Computed values

## sapphire (aluminium oxide), calcium substituting for aluminum adjacent to a copper interstitial (Ca_Al–Cu_i), q = -1, S = 1/2, approximately C3 symmetry
hybrid DFT (HSE06) results
remark: this charge is never the stable one
total net spin on aluminum atoms: 0.33 electrons
total net spin on calcium atoms: 0.00 electrons
total net spin on copper atoms: 0.22 electrons
total net spin on oxygen atoms: 0.44 electrons

## amorphous HfO2 surface with OH at an areal density of 6.7 nm⁻², surface O atom (bonded to 3 Hf, and to Ti of the adsorbate; 2.7 Å below the adsorbate-free surface's top heavy atom) beside intact adsorbed Ti(OMe)4, areal coverage of 0.84 per square nanometer
r²SCAN+rVV10 results
remark: one small patch, and a learned potential made the glass; a bond of the surface opens
d_min(O–Hf): 2.13 Å
length of the longest oxygen–hafnium bond: 2.16 Å
O–Ti(ads) bond length: 2.04 Å

## amorphous 2:1:1 indium-gallium-zinc oxide, O atom (neighbours In at 2.05 Å (which has 5 O), In at 2.09 Å (6 O), In at 2.19 Å (6 O); 2.94 Å from the defect) at an O vacancy (charge 0; the missing O was bonded to 1 In, 2 Ga and 1 Zn; nearest metals Ga at 1.6 Å, Ga at 1.6 Å, In at 2.2 Å, Zn at 2.4 Å and In at 3.7 Å), 1 eV line broadening, absolute energy scale set by the measured peak of ZnO
r²SCAN with half a core hole results
remark: not checked against measurements; a learned potential made the glass
O K-edge σ_abs at peak 1 of 2: 0.91 Mb
O K-edge XAS peak cross-section (peak 2 of 2): 0.98 Mb

## TiB2 [P6/mmm], AlB2-type structure, in shear on (10-10) along [-12-10], other stresses relaxed
DFT (r2SCAN) results
d_min(B–B) at peak stress (neighbor pairs of the unstrained lattice): 1.62 Å
longest B–B bond length at peak stress (bonds as defined in the unstrained crystal): 2.03 Å
smallest titanium–boron separation at maximum stress between atoms that were neighbours at zero strain: 2.24 Å
maximum Ti–B bond length at peak stress (bonds as defined in the unstrained crystal): 2.56 Å

## reaction HfHCp(NH)Cl* → HfHCp(NH)* + Cl* on Hf/N-terminated HfN(100)
harmonic transition-state theory on r²SCAN+rVV10//rev-vdW-DF2 results
remark: the same calculation in rev-vdW-DF2 missed its lab check on barriers
log10 k_fwd (s⁻¹) at 200 °C: 9.8
log10 k_fwd (s⁻¹) at 300 °C: 10.3
log10 k_fwd (s⁻¹) at 400 °C: 10.6
log10 kb (s⁻¹ per site, unit coverages) at 300 °C: 9.1

## wurtzite AlN [P63mc], Zr on Al's site next to a vacancy of N, charge -1, spin 1/2, about Cs symmetry, nucleus: Al with 3 N at 1.92 to 1.95 Å, 2.85 Å from the atom with the most spin, mean of 2 alike
hybrid DFT (HSE06) results
remark: the isotropic part lacks core polarization
²⁷Al isotropic hyperfine coupling constant: 199 MHz
²⁷Al anisotropic hyperfine constant b (A∥ = a + 2b): 14.1 MHz

## transfer of one chlorine atom from Si2Cl6* to the surface, leaving SiCl2SiCl3*, on NiSi(111) (Ni/Si-terminated, 1.7 preadsorbed CH2CHCH2/nm²), cell cross-section 1.16 nm^2
rev-vdW-DF2 results
Si-Cl bond length in the transition state (breaking bond): 2.23 Å
abs(ν_imag) at the TS, rigid slab: 128 cm-1
Q_ads^TS (Bader, net): -0.31 e
ZPE(TS) − ZPE(reactant state): -0.03 eV

## clean Ir(111) surface, band of the O-H stretch of weakly hydrogen-bonded OH bonded to two Ir (one mode per cell) at the reacting site after the step H2O → OH* + H* (H2O dissociates at a bond to H), supercell cross-section 1.0 nm²
r²SCAN+rVV10 results
remark: not checked against measurements; the product may have lower forms
infrared band strength per cell for out-of-plane polarisation: 6.5 km/mol